{"formula": "amorphous ternary oxide containing gallium and zinc in a mole ratio of 1 to 5", "case": "Zn atom (bonded to 4 O; 3.27 Å from the defect) at interstitial H (charge -1; as H on metal; nearest metals Zn at 1.7 Å, Zn at 1.8 Å, Zn at 2.8 Å, Zn at 3.3 Å and Zn at 3.4 Å)", "xc": "LAK on r2SCAN geometries", "remark": "such values missed their lab check; a learned potential made the glass; usually not the lowest form at this charge", "⁶⁷Zn quadrupole coupling constant (C_Q) [MHz]": 19.8}
{"formula": "amorphous In-Ga-Zn oxide (In:Ga:Zn = 2:1:2)", "case": "Zn atom (bonded to 4 O; to 5 O without the defect; 3.11 Å from the defect) at interstitial H (charge -1; as a hydroxyl; nearest metals Ga at 2.3 Å, Zn at 2.4 Å, In at 2.9 Å, Zn at 3.1 Å and In at 3.3 Å)", "xc": "DFT-r2SCAN", "remark": "such values missed their lab check; a learned potential made the glass; the structure isn't a minimum in HSE06; metals trap two of the electrons, and in HSE06 such forms are almost never as stable as charge +1; includes a lasting rearrangement of the glass", "⁶⁷Zn quadrupole coupling constant (C_Q) [MHz]": 21.0, "electric-field-gradient (EFG) asymmetry η": 0.65}
{"formula": "amorphous oxide with a metal composition of In:Ga:Zn = 1:4:1", "case": "Zn atom (bonded to 4 O; 2.87 Å from the defect) at interstitial H (charge -1; as H on metal; nearest metals Zn at 1.8 Å, In at 1.9 Å, Ga at 2.9 Å, Zn at 2.9 Å and In at 3.1 Å)", "xc": "DFT-r2SCAN", "remark": "such values missed their lab check; a learned potential made the glass; usually not the lowest form at this charge", "⁶⁷Zn quadrupole coupling constant (C_Q) [MHz]": 15.6, "electric-field-gradient (EFG) asymmetry η": 0.78}
{"formula": "amorphous ternary oxide containing indium and zinc in a mole ratio of 1 to 2", "case": "Zn atom (bonded to 4 O; to 3 O without the defect; 3.70 Å from the defect) at an O vacancy holding two H (charge +2; as one H on metal and a hydroxyl; the missing O was bonded to 2 In and 1 Zn; nearest metals Zn at 1.9 Å, In at 2.0 Å, In at 2.0 Å, In at 3.2 Å and Zn at 3.9 Å)", "xc": "HSE06 on r2SCAN geometries", "remark": "such values missed their lab check; a learned potential made the glass", "⁶⁷Zn quadrupole coupling constant (C_Q) [MHz]": 43.5}
{"formula": "amorphous In-Ga-Zn oxide (In:Ga:Zn = 1:1:2)", "case": "Zn atom (bonded to 4 O; 3.52 Å from the defect) at an O vacancy (charge 0; the missing O was bonded to 1 In, 1 Ga and 2 Zn; nearest metals Zn at 1.8 Å, In at 1.9 Å, Zn at 1.9 Å, Ga at 2.5 Å and Zn at 3.4 Å)", "xc": "HSE06 on r2SCAN geometries", "remark": "such values missed their lab check; a learned potential made the glass; the sign means little, as η is near 1", "⁶⁷Zn quadrupole coupling constant (C_Q) [MHz]": -12.8}
{"formula": "amorphous oxide with a metal composition of In:Ga:Zn = 2:1:3", "case": "Zn atom (bonded to 4 O; 2.82 Å from the defect) at an O vacancy with one H 2.6 Å away (charge -1; as H on metal; the missing O was bonded to 3 In and 1 Zn; the metals nearest to the vacant site are In at 1.8 Å, Zn at 2.3 Å, In at 2.3 Å, In at 2.6 Å and Zn at 2.8 Å)", "xc": "LAK on r2SCAN geometries", "remark": "such values missed their lab check; a learned potential made the glass; it may ionize in a larger cell; metals trap two of the electrons, and in HSE06 such forms are almost never as stable as charge +1", "⁶⁷Zn quadrupole coupling constant (C_Q) [MHz]": 19.6}
{"formula": "amorphous ternary oxide containing gallium and zinc in a mole ratio of 1 to 1", "case": "Zn atom (bonded to 4 O at 1.86 to 2.11 Å), defect-free, quenched sample 4", "xc": "r2SCAN with semicore states", "remark": "such values missed their lab check; a learned potential made the glass", "⁶⁷Zn quadrupole coupling constant (C_Q) [MHz]": -33.3}
{"formula": "amorphous ternary oxide containing indium and zinc in a mole ratio of 1 to 5", "case": "Zn atom (neighbours O at 1.91, 1.94 and 1.96 Å; H at 1.67 Å; nearest metal Zn at 2.76 Å; 1.67 Å from the defect) at interstitial H (charge -1; as H on metal; nearest metals Zn at 1.7 Å, Zn at 1.7 Å, Zn at 1.9 Å, Zn at 3.1 Å and Zn at 3.2 Å)", "xc": "HSE06 on r2SCAN geometries", "remark": "such values missed their lab check; a learned potential made the glass; usually not the lowest form at this charge; the sign means little, as η is near 1", "⁶⁷Zn quadrupole coupling constant (C_Q) [MHz]": 12.5, "electric-field-gradient (EFG) asymmetry η": 0.97}
{"formula": "amorphous In-Ga-Zn oxide (In:Ga:Zn = 1:2:1)", "case": "Zn atom (bonded to 4 O at 1.92 to 2.09 Å), defect-free, quenched sample 7", "xc": "LAK on r2SCAN geometries", "remark": "such values missed their lab check; a learned potential made the glass", "⁶⁷Zn quadrupole coupling constant (C_Q) [MHz]": -22.7}
{"formula": "amorphous oxide with a metal composition of In:Ga:Zn = 1:3:6", "case": "Zn atom (bonded to 4 O; 4.00 Å from the defect) at interstitial H (charge +1; as a hydroxyl; nearest metals Zn at 2.4 Å, Zn at 2.4 Å, Zn at 2.5 Å, Ga at 2.6 Å and Zn at 2.6 Å)", "xc": "HSE06 on r2SCAN geometries", "remark": "such values missed their lab check; a learned potential made the glass", "⁶⁷Zn quadrupole coupling constant (C_Q) [MHz]": -15.4}
{"formula": "amorphous ternary oxide containing gallium and zinc in a mole ratio of 1 to 2", "case": "Zn atom (bonded to 4 O; 3.18 Å from the defect) at interstitial H (charge +1; as a hydroxyl; nearest metals Zn at 2.3 Å, Zn at 2.5 Å, Ga at 2.6 Å, Zn at 2.8 Å and Ga at 2.9 Å)", "xc": "DFT-r2SCAN", "remark": "such values missed their lab check; a learned potential made the glass; includes a lasting rearrangement of the glass", "⁶⁷Zn quadrupole coupling constant (C_Q) [MHz]": 23.3, "electric-field-gradient (EFG) asymmetry η": 0.77}
{"formula": "amorphous oxide with a metal composition of In:Ga:Zn = 3:1:1", "case": "Zn atom (bonded to 4 O; 3.42 Å from the defect) at interstitial H (charge -1; as H on metal; nearest metals In at 1.9 Å, In at 2.2 Å, Ga at 2.8 Å, Zn at 2.9 Å and In at 2.9 Å)", "xc": "HSE06 on r2SCAN geometries", "remark": "such values missed their lab check; a learned potential made the glass; usually not the lowest form at this charge", "⁶⁷Zn quadrupole coupling constant (C_Q) [MHz]": -18.4}
{"formula": "amorphous oxide with a metal composition of In:Ga:Zn = 2:3:1", "case": "Zn atom (bonded to 4 O; 3.43 Å from the defect) at an O vacancy (charge +2; the missing O was bonded to 1 In and 2 Ga; nearest metals Ga at 2.4 Å, In at 2.5 Å, Ga at 3.4 Å, In at 3.4 Å and Ga at 3.4 Å)", "xc": "DFT-r2SCAN", "remark": "such values missed their lab check; a learned potential made the glass; includes a lasting rearrangement of the glass", "⁶⁷Zn quadrupole coupling constant (C_Q) [MHz]": 15.5, "electric-field-gradient (EFG) asymmetry η": 0.20}
{"formula": "amorphous In-Zn oxide (In:Zn = 1:1)", "case": "Zn atom (neighbours O at 1.88, 1.90 and 2.03 Å; H at 1.65 Å; nearest metal Zn at 2.90 Å; 1.65 Å from the defect) at an O vacancy holding one H (charge +1; as H on metal; the missing O was bonded to 1 In and 2 Zn; nearest metals Zn at 1.8 Å, In at 2.1 Å, Zn at 2.4 Å, Zn at 3.4 Å and Zn at 3.5 Å)", "xc": "HSE06 on r2SCAN geometries", "remark": "such values missed their lab check; a learned potential made the glass; the structure isn't a minimum in HSE06", "⁶⁷Zn quadrupole coupling constant (C_Q) [MHz]": -21.8, "electric-field-gradient (EFG) asymmetry η": 0.78}
{"formula": "amorphous oxide with a metal composition of In:Ga:Zn = 5:1:6", "case": "Zn atom (with a share of the trapped electrons; neighbours O at 1.92, 2.04 and 2.36 Å; nearest metal Zn at 2.43 Å; 1.55 Å from the defect) at an O vacancy with one H 2.4 Å away (charge -1; as H on metal; the missing O was bonded to 1 In and 2 Zn; the metals nearest to the vacant site are Zn at 1.5 Å, Zn at 1.6 Å, In at 2.4 Å, Zn at 2.8 Å and Zn at 2.9 Å)", "xc": "HSE06 on r2SCAN geometries", "remark": "such values missed their lab check; a learned potential made the glass; it may ionize in a larger cell; metals trap two of the electrons, and in HSE06 such forms are almost never as stable as charge +1", "⁶⁷Zn quadrupole coupling constant (C_Q) [MHz]": 34.6, "electric-field-gradient (EFG) asymmetry η": 0.70}
{"formula": "amorphous ternary oxide containing indium and zinc in a mole ratio of 1 to 3", "case": "Zn atom (bonded to 3 O; to 4 O without the defect; 3.53 Å from the defect) at interstitial H (charge -1; as H on metal; nearest metals Zn at 1.6 Å, Zn at 1.7 Å, Zn at 2.8 Å, Zn at 3.1 Å and Zn at 3.2 Å)", "xc": "LAK on r2SCAN geometries", "remark": "such values missed their lab check; a learned potential made the glass; usually not the lowest form at this charge; includes a lasting rearrangement of the glass", "⁶⁷Zn quadrupole coupling constant (C_Q) [MHz]": 56.3}